DFT results

Compound & Case & Functional & Result \\
\hline
gas-phase TS for protolytic formation of SiBr$_2$Cl$_2$ from SiBr$_3$Cl and HCl with release of HBr & via the spin-singlet route & ωB97X-D3(BJ) & bond-breaking Si···Br distance 2.51 Å; Mayer bond order for the Si-Br bond being cleaved 0.74; bond-breaking H···Cl distance 1.41 Å; Mayer bond order for the H-Cl bond being cleaved 0.66; r(Si–Cl) for the bond being formed 2.33 Å; MBO(Si···Cl) for the bond being formed 0.69 \\
transition state for the gas-phase ligand-exchange reaction BBr$_3$ + SiCl$_4$ → BBr$_2$Cl + SiBrCl$_3$ & via the spin-singlet route & ωB97X-D3(BJ) & r(Si–Br) for the bond being formed 2.49 Å; MBO(Si···Br) for the bond being formed 0.69 \\